DFT results

| Formula | Space group | System | Theory | Remark | Result |
|---|---|---|---|---|---|
| Ga5N2PSb2 | R3m, No. 160 | pressurized to 7.5 GPa | PBEsol | - | mean atomic volume 16.6 Å³/atom |
| Zr3TaAl2C2 | P-3m1, No. 164 | - | PBEsol | - | D(E) averaged from about 0.4 eV below to about 0.4 eV above EF 0.417 states/eV per atom |
| ScGa2AlN4 | Pm, No. 6 | shear strain of +4.5% between the [100] and [010] directions | r2SCAN | - | mean nearest-neighbour distance 1.930 Å; shortest bond length from Sc to its first coordination sphere 2.024 Å; longest Sc–X distance (X = first-shell neighbor) 2.141 Å |
| H-type La2Si2O7 | P-1 | -0.75% uniaxial strain along [010] | PET-MAD-S 1.6 (machine-learned potential) | - | E(ε) − E(0) 0.336 meV per atom; applied uniaxial stress (σ > 0 for tension) -1.110 GPa |
| Sr2CaAl7 | P-4m2, No. 115 | - | LDA | doubtful: it includes the strain energy of another functional's geometry | heat of formation -0.20 eV per atom |
| C20H20F6O4PS12 | P-1, No. 2 | uniaxial strain ∥ [010]: +1.5%, transverse dimensions constant | HSE06+D3(BJ) | - | calculated band-gap energy 0.00 eV |
| HfNb3N2 | P4mm, No. 99 | - | PET-OMat-S (machine-learned potential) | - | elastic constant C44 76.20 GPa; νH 0.328; longitudinal sound velocity vl (polycrystalline) 5.720 km s⁻¹; polycrystalline shear wave velocity 2.896 km s⁻¹; θD from elastic constants 401.2 K |
| Cs2RbKCd4P4 | C2/m, No. 12 | -1% biaxial strain parallel to (010) | PET-OMat-S (machine-learned potential) | - | E(ε) − E(0) 1.074 meV per atom; average in-plane stress (tensile positive) -0.560 GPa |
| CsPCl6 | F-43m | - | r2SCAN | - | mean atomic volume 33.4 Å³/atom |
| LaNbS4 | I4_1/a, No. 88 | - | SevenNet-0 (machine-learned potential) | - | lowest Γ-point phonon frequency excluding acoustic modes (imaginary reported as negative) 53.86 cm⁻¹ |
| YNbSe4 | C2/c, No. 15 | +0.75% biaxial strain parallel to (100) | HSE06 | - | calculated band-gap energy 0.45 eV |
| NbW2O6 | P4_2/mnm, No. 136 | - | mBEEF | - | D(E) averaged from about 0.4 eV below to about 0.4 eV above EF 0.428 states/eV per atom |
| C14H12Ag2F6N4S4 | P-1 | - | optPBE-vdW | - | me* 2.35 m0 |
| SrCu4Sn2 | I4/mcm, No. 140 | -1.2% biaxial strain parallel to (001) | HSE12s | - | calculated band-gap energy 0.00 eV |
| Zr2WCo3AlGe2 | Pm, No. 6 | - | HSE06 | - | D(E) averaged from about 0.2 eV below to about 0.2 eV above EF 0.308 states/eV per atom; spin polarization around the Fermi energy 6.57 %; highest spin magnetic moment among all atomic sites 1.798 μ_B |
| CuAu-ordered InGaP2 | - | -2.4% biaxial strain parallel to (001) | GFN1-xTB (tight binding) | - | mean atomic volume 23.5 Å³/atom |